Simulation summary

Q: What does transition-state theory on r2SCAN+rVV10 give for the reaction AlMe3 → C3H8Al* + H* (by C-H scission; AlMe3 = trimethylaluminium) at a full inhibitor layer of (dimethylamino)trimethylsilane (bound by SiMe3(NMe2) → SiC5H14N* + ½ H2; 2.0 per nm²) on bare W(110) (1.48 nm² cell, gas at 10 Pa) (remark: not checked against measurements; from a constrained structure, not a true saddle; other bonds change too; the top may be a constrained point on the way into the layer; with estimated vibrations)?
A: The log10 of the net rate per site in s⁻¹ at 150 °C, ignoring competing reactions is 1.7, the log10 of the net rate per site in s⁻¹ at 250 °C, ignoring competing reactions is 1.4 and the log10 of the net rate per site in s⁻¹ at 350 °C, ignoring competing reactions is 1.3.

Q: What does rev-vdW-DF2//r2SCAN+rVV10 give for the reaction Zr(acac)4* → Zr vacancy + Zr(acac)4(g) at a top Zr atom (originally bonded to already come out onto the surface, 6.4 Å from its site, and has 6 F) on fluorinated monoclinic ZrO2(-111) surface at a F coverage of 18.0 nm⁻² (in a rebuilt form of the surface, 1.33 nm² cell) (remark: not checked against measurements; a state may be metastable; crowded by its periodic images; includes a rearrangement of the surface; the surface has many rebuilt forms, and lower ones may exist; the surface is metastable, as it has a lower form)?
A: The ΔE_des of the etch product is 2.76 eV.

Q: What does harmonic transition-state theory on r2SCAN+rVV10//rev-vdW-DF2 give for H2* + I* → HI* + H* on Cu(111) (remark: the same calculation in rev-vdW-DF2 missed its lab check on barriers; probably too high; only an estimate, as no saddle converged)?
A: The common logarithm of the rate constant of the forward reaction in s⁻¹ per site, at 200 °C and unit coverages is -2.7, the common logarithm of the rate constant of the forward reaction in s⁻¹ per site, at 300 °C and unit coverages is -0.5, the common logarithm of the rate constant of the forward reaction in s⁻¹ per site, at 400 °C and unit coverages is 1.1 and the log10 of the reverse rate coefficient in s⁻¹ per surface site at 300 °C, for unit coverages of the reacting species is 12.9.

Task: estimate the harmonic transition-state theory on optB88-vdW//rev-vdW-DF2 result for the reaction Co(CH2CHCH2)(CO)* → Co(CO)* + CH2CHCH2* on Si-terminated CoSi2(111) (remark: the same calculation in rev-vdW-DF2 missed its lab check on barriers).
Answer: base-10 logarithm of the forward reaction rate constant in s⁻¹ at 200 °C 8.8, base-10 logarithm of the forward reaction rate constant in s⁻¹ at 300 °C 9.7, base-10 logarithm of the forward reaction rate constant in s⁻¹ at 400 °C 10.4 and log10 of the reverse rate coefficient in s⁻¹ per surface site at 300 °C, for unit coverages of the reacting species 6.7

Q: What does PBEsol ΔSCF on r2SCAN+rVV10 geometries give for a C atom (bonded to 3 H and Ga, and to Al of the surface) of intact adsorbed GaMe3 on bare AlN(10-10) (coverage 1.08 per nm²) (remark: its lab check passed, but had no case like this; partly dissociated, with a bond stretched by over 18%; at best metastable, as a reacted form is lower)?
A: The C 1s core ionization energy (relative to the vacuum level of the surface with no adsorbate, calibrated using one experimental peak) is 288.70 eV.

Task: estimate the r2SCAN with a full core hole result for an O atom (neighbours Zn at 1.90 Å (which has 3 O), Zn at 1.96 Å (4 O), In at 2.15 Å (6 O), In at 2.35 Å (6 O)) in amorphous InGaZnO4 (defect-free, quenched sample 8, 1 eV broadening, energy scale calibrated to ZnO's measured peak) (remark: such values missed their lab check; a learned potential made the glass).
Answer: O K-edge absorption threshold (taken at a cross-section of 0.25 Mb) 531.99 eV, spectral centroid Ec of the oxygen K-edge absorption in the range 528 to 548 eV 538.46 eV, energy of the 1st of 4 peaks in the oxygen K-edge X-ray absorption spectrum 533.5 eV, E_peak (O K-edge XAS, 2nd of 4 peaks) 537.1 eV, photon energy at the 3rd of 4 O K-edge absorption maxima 541.4 eV and X-ray absorption peak energy Ep (O K edge, 4th of 4 peaks) 546.0 eV

Q: What does optB88-vdW//r2SCAN+rVV10 give for the reaction O-H* + Ru(dmbd)(CO)3 → O-Ru(CO)3(dmbd·H)* (Ru(dmbd)(CO)3 = tricarbonyl(2,3-dimethylbutadiene)ruthenium) on wurtzite CoO(0001) with 5.7 bridging OH per nm² (a model of cobalt's native oxide) (1.40 nm² cell) (remark: r2SCAN+rVV10 missed its lab check on barriers; a lower path may exist; this method nearly closes the oxide's gap)?
A: The energy barrier with respect to the adsorbed state is 1.57 eV and the apparent activation energy relative to the separated reactants is 0.81 eV.

Q: What does rev-vdW-DF2 give for boron diffusion from below toward the θ-CuAl2(001) surface with Al termination (1.4 B atoms/nm², from its most stable site 2.15 to 4.3 Å deep to that up to 2.15 Å deep) (remark: not checked against measurements)?
A: The overall barrier height excluding zero-point energy is 0.56 eV, the change in the energy barrier on including zero-point energy is -0.03 eV and the attempt frequency at 300 °C is 7.5e+12 s⁻¹.

Q: What does r2SCAN+rVV10 give for a free-standing (011) film of 8 cation layers cut from monoclinic (P21/c) ZrO2 (with 2 H2O taken up on each face per 38 Å² cell) (remark: not checked against measurements)?
A: The average cation Bader charge in cation layer 1 from the surface (averaged over both surfaces) is 2.68 e, the average cation Bader charge in cation layer 2 from the surface (averaged over both surfaces) is 2.68 e, the average cation Bader charge in cation layer 3 from the surface (averaged over both surfaces) is 2.67 e and the average cation Bader charge in cation layer 4 from the surface (averaged over both surfaces) is 2.67 e.

Task: estimate the DFT-r2SCAN result for a Ga atom (bonded to 4 O; 3.27 Å from the defect) at an O vacancy (charge 0; the missing O was bonded to 3 Ga; nearest metals Ga at 1.3 Å, Ga at 1.7 Å, Ga at 3.0 Å, Ga at 3.2 Å and Ga at 3.3 Å) in Ga2O3 (amorphous) (remark: not checked against measurements; a learned potential made the glass; includes a lasting rearrangement of the glass; with the core hole its sign may differ).
Answer: Ga 1s binding energy shift in the initial-state approximation, relative to the Ga mean in the pristine film 0.06 eV and initial-state Ga 1s core-level binding energy shift relative to the same atom in the defect-free structure 0.04 eV

Q: What does ωB97X-D3(BJ) give for the reactant complex of the gas-phase reaction Ru(dmbd)(CO)2 + C6H5OH → RuH(OC6H5)(dmbd)(CO)2 (singlet; second reactant: a molecular model of a phenolic hydroxyl; surface modeled: an oxidised carbon mask, or a resist; dmbd: 2,3-dimethylbutadiene)?
A: The interatomic distance R(H-O) for the bond cleaved during the reaction is 0.97 angstrom, the Mayer bond index of the H-O bond that the reaction cleaves is 0.95, the ruthenium–hydrogen distance for the bond that the reaction forms is 4.60 angstrom, the Mayer bond order of the Ru–H bond formed in the reaction is 0.00, the ruthenium–oxygen distance for the bond that the reaction forms is 3.89 angstrom and the Mayer bond order of the Ru–O bond formed in the reaction is 0.00.

Q: What does r2SCAN+rVV10//rev-vdW-DF2 give for the reaction Ru(PhEt)* + O* → Ru* + cyclo[C(CH2CH3)CH(O)CHCHCHCH]* on Ru(10-15) (PhEt: ethylbenzene) (remark: this method puts whole depositions too far uphill)?
A: The reaction energy with each species adsorbed separately is 1.79 eV.

Task: estimate the PBEsol (partly with r2SCAN force constants) + T-matrix and Boltzmann transport result for a C_Ge center in zincblende GeSi (ordered model, neutral, 1e20 defects/cm³) (remark: the same calculation in r2SCAN missed its lab check; the real, disordered material conducts heat much less well).
Answer: κL (300 K, boundary MFP 20 nm) 7.10 W m-1 K-1, κL (300 K, boundary MFP 100 nm) 15.2 W m-1 K-1 and κL (300 K, boundary MFP 1000 nm) 33.4 W m-1 K-1

Task: estimate the DFT-r2SCAN result for Zr-doped wurtzite AlN with Zr on 6.25% of cation sites and charge-compensating vacancies on 2.08% of cation sites ((0001) film at +3% biaxial strain, one quasi-random Al44Zr3N48 cell) (remark: the same calculation in r2SCAN+rVV10 missed its lab check).
Answer: ε∞ (E ⊥ c) 4.51 and ε∞ (E ∥ c) 4.70

Task: estimate the DFT-r2SCAN result for a Nb_Al center in α-Al2O3 (charge +2).
Answer: Nb off-site displacement Δr 0.06 angstrom

Q: What does ωB97M-V/SMD//B3LYP-D4 with no outer waters give for aqueous [NbO(HPO4)(OH)2(H2O)]⁻ (distorted octahedral, singlet, ligand bound by 2 phosphoryl O, protonated at phosphoryl O; ligand, in any protonation state: phosphate)?
A: The energy of the highest occupied molecular orbital is -10.514 eV, the LUMO eigenvalue (state may have diffuse character) is 0.726 eV, the implicit solvation energy is -337.1 kJ mol⁻¹ and the μ about the COM is 14.43 D.

Q: What does DFT-r2SCAN give for the T2-type planar fault (I3) lying on (0001) in Ge (P63/mmc) (remark: not checked against measurements)?
A: The fault energy per unit area is -88.6 mJ/m² and the unrelaxed fault energy is -84.6 mJ/m².

Q: What does DFT-r2SCAN give for H interstitial in an amorphous In-Zn mixed oxide (In:Zn = 5:1 by moles of metal) (charge +1, as a hydroxyl whose O is bonded to In at 2.26 Å, In at 2.32 Å, In at 2.41 Å, with the next O 1.88 Å from H) (remark: a learned potential made the glass; this method's wavenumbers just missed their lab check)?
A: The O-H stretching vibration wavenumber without anharmonic correction is 3287 1/cm, the R_O-H is 0.990 angstrom and the Bader charge on H is 0.61 e.

Task: estimate the DFT-PBEsol result for wurtzite GaN alloyed with Ca and Si at 8.33% and 8.33% of the cation sites, respectively (stress-free, one quasi-random Ga40Ca4Si4N48 cell) (remark: the same calculation in r2SCAN+rVV10 missed its lab check).
Answer: ε∞ (E ⊥ c) 5.85 and ε∞ (E ∥ c) 6.04

Task: estimate the HISS result for O vacancy near the amorphous HfO2/amorphous In3GaZn2O8 interface (1.4 Å into the amorphous HfO2 from interface 2, total charge +2, reaction: H in the O vacancy + H on a nearby anion → the vacancy + H2) (remark: one path at one site in one model; the H2 is bound to the site; an end point may not be fully relaxed; may include a change elsewhere in the stack; not checked against measurements).
Answer: energy of the transition state relative to the final state 0.34 eV

Q: What does DFT-r2SCAN give for Cl interstitial in an amorphous In-Zn mixed oxide (In:Zn = 1:1 by moles of metal) (charge -1, as a chloride ion, with Cl bonded to In at 2.59 Å, Zn at 2.73 Å, Zn at 2.74 Å, In at 2.85 Å) (remark: a learned potential made the glass)?
A: The highest harmonic LVM wavenumber of the defect in a rigid host is 243 1/cm and the Bader partial charge on that chlorine is -0.70 e.

Task: estimate the DFT-r2SCAN result for interstitial H near the interface of nitrided SiO2 on 4H-SiC(11-20) (1.5 Å into the amorphous SiO2 from interface 2, bonded to 1 N at charge +1, bonded to 1 Si at charge -1) (remark: one site in one model; a metastable level in HSE06; the defect moves or rebonds away from this site; the same calculation in HSE06 missed its lab check).
Answer: thermodynamic transition level ε(0/-1) relative to the 4H-SiC valence band maximum 1.21 eV

Task: estimate the r2SCAN with HSE06 band edges result for an Al_Ge center in rutile GeO2 (with the pure elements as reservoirs) (remark: not checked against measurements).
Answer: defect formation energy E^f for a mid-gap Fermi level -3.00 eV and equilibrium charge state for a mid-gap Fermi level -1 e

Q: What does r2SCAN+rVV10 give for one N2 molecule in amorphous silicon oxycarbide with 9% C and no H (modelled as Si42C10O64) (at one cell's bottleneck, in a ring of 7 Si and 7 O atoms, centred 2.31 Å from the nearest atom of the undisturbed glass, closest contact N to O 2.52 Å) (remark: the glass is a bond-switching model; for the intact gas, which may also react with the glass)?
A: The jump distance is 9.7 angstrom, the greatest start-to-end displacement of an atom of the glass matrix in the activated hop is 0.0 angstrom, the saddle-point energy of that single hop relative to its higher-energy endpoint (lower-precision settings) is 1.06 eV and the diffusion barrier of that individual hop from its more stable site, with coarser settings is 1.07 eV.